According to DFT-PBEsol, tetragonal Cd2MgCu3P4 (P-42m) (remark: doubtful: the cell and its end members may not have kept one structure) has a mixing enthalpy with respect to P-43m Cu3Cd3P4 and P-43m Cu3Mg3P4 of 3.153 meV atom⁻¹.